First-principles data

diamond cubic Si (space group Fd$\bar{3}$m, #227), Mg$_\text{i}$, charge +1, spin 1/2, about Td symmetry, nucleus: Si with 4 Si at 2.36 Å, 7.09 Å from the atom with the most spin, mean of 4 alike; DD-PBE0 on HSE06 geometries (remark: probably depends on the cell's size; sensitive to the k-mesh); ∫(ρ↑ − ρ↓) dV over the atom's Voronoi cell 0.002 electrons
amorphous Ga$_{2}$O$_{3}$ (a-Ga$_{2}$O$_{3}$), O atom (bonded to 3 Ga; 2.77 Å from the defect) at interstitial H (charge +1; as a hydroxyl; nearest metals Ga at 2.3 Å, Ga at 2.4 Å, Ga at 2.4 Å, Ga at 2.5 Å and Ga at 2.9 Å); r2SCAN meta-GGA (remark: not checked against measurements; a learned potential made the glass; without the cell's charged background, about 0.2 eV higher per unit of positive charge; with the core hole its sign may differ); ΔE$_{B}$(O 1s, initial state) with respect to the pristine-film O average 0.94 eV; initial-state chemical shift of the O 1s XPS binding energy from the same atom's defect-free value 0.35 eV
diffusion of the interstitial H along the coincidence interface of Si-terminated NiSi2(111) with Si-terminated 3C-SiC(111), matched at 9:13 surface cells, rotated by 13.9°, SiC strained by 2.9% and 2.9%; GGA-PBEsol (remark: the same calculation in r2SCAN missed its lab check; an idealized interface; some host atoms leave their sites in the lowest form); energy of the defect at the boundary minus that of the same defect in bulk NiSi$_{2}$ -1.14 eV
α-AlF$_{3}$(01$\bar{1}$2) with one extra AlF$_{3}$ formula unit, ligand transfer F* + Zn(CH3)2 → CH3* + ZnF(CH3), which hands CH3 to the added Al atom (originally bonded to 5 F), 1.92 nm² cell; r²SCAN+rVV10; ΔE$_{ZPE}$ for the barrier measured from the adsorbed state -0.03 eV; zero-point correction to the apparent activation barrier, measured from the separated reactants 0.03 eV; zero-point vibrational energy correction to the adsorption energy before reaction 0.06 eV; ZPE(separated products) − ZPE(separated reactants) 0.00 eV